DFT results

compound; case; theory; remark; result
(32-51) twin interface in Zr (hcp); -; PBEsol; "not checked against measurements; may depend on the cell's size"; work of separation 3.16 J/m²
Mo-terminated A15 Mo3Si(001) / 7 F atoms per nm² / Mo2Si-terminated A15 Mo3Si(001) junction; stacking from bottom to top, close-packed rows parallel; RPBE; "the same calculation in r2SCAN missed its lab check; an idealized interface; a lower structure may exist"; interface-stack work of separation, weakest plane 1.49 J/m²
Ir2Si-terminated MnP-type IrSi(101) / 7.3 O atoms per nm² / Ir2Si-terminated MnP-type IrSi(101) junction; lower layer first, close-packed directions parallel, aligned electrodes; r²SCAN; "this method missed its lab check; an idealized interface; a lower structure may exist"; interface-stack work of separation, weakest plane 3.01 J/m²